Crystal & Symmetry & System & Method & Result & experimental value \\
\hline
YAt$_3$ & No. 63 & - & r2SCAN+D3(BJ) & crystal density 7.451 g/cm^3; average distance from each atom to its closest neighbor 3.189 Å; lattice parameter a 4.222 Å; unit-cell edge length b 14.51 Å; c-axis lattice parameter 10.46 Å; average distance between Y and its 6 nearest neighbours 3.203 Å & - \\
Cs$_4$Sn$_3$PbSb$_4$ (cesium tin lead antimonide) & No. 156 & - & HSE06 & crystal density 5.209 g/cm^3; average distance from each atom to its closest neighbor 3.224 Å; lattice parameter a 9.102 Å; c-axis lattice parameter 7.030 Å; average distance between Sn and its 3 nearest neighbours 2.941 Å; average distance between Pb and its 3 nearest neighbours 3.011 Å & - \\
intermetallic Ru$_2$PtAl$_3$ & No. 123 & - & r²SCAN & crystal density 9.771 g/cm^3; average distance from each atom to its closest neighbor 2.566 Å; lattice parameter a 3.019 Å; c-axis lattice parameter 8.914 Å; mean Pt-site bond distance (CN = 14) 2.815 Å & - \\
TaSi (tantalum silicide) & No. 109 & - & r²SCAN & crystal density 10.26 g/cm^3; average distance from each atom to its closest neighbor 2.571 Å; lattice parameter a 3.397 Å; c-axis lattice parameter 11.73 Å; mean Si-site bond distance (CN = 6) 2.592 Å & - \\
K$_2$Te (potassium telluride) & No. 225 & uniaxial [001] strain of +1.5% & HSE06 & crystal density 2.465 g/cm^3; average distance from each atom to its closest neighbor 3.558 Å; shortest K nearest-neighbour distance 3.558 Å; maximum distance from K to its first-shell neighbors 3.558 Å; mean lateral strain ε$_{lat}$ -0.399 % & unstrained K2Te (fluorite, Fm-3m): density = 2.51 g/cm³ (X-ray) \\
Cu2ZnHfSe4 & I-42m & - & r²SCAN & crystal density 6.218 g/cm^3; average distance from each atom to its closest neighbor 2.443 Å; lattice parameter a 5.718 Å; c-axis lattice parameter 11.22 Å; mean Hf-site bond distance (CN = 4) 2.533 Å & - \\
In$_5$AlN$_3$As$_3$ & No. 156 & - & r²SCAN & crystal density 5.838 g/cm^3; average distance from each atom to its closest neighbor 2.296 Å; lattice parameter a 3.848 Å; c-axis lattice parameter 19.25 Å; mean N-site bond distance (CN = 4) 2.261 Å & - \\
Na$_2$Mg$_2$PBi & No. 99 & - & r²SCAN & crystal density 3.727 g/cm^3; average distance from each atom to its closest neighbor 2.828 Å; lattice parameter a 4.503 Å; c-axis lattice parameter 7.351 Å; Na-site bond distance averaged over the first neighbor shell 3.457 Å & - \\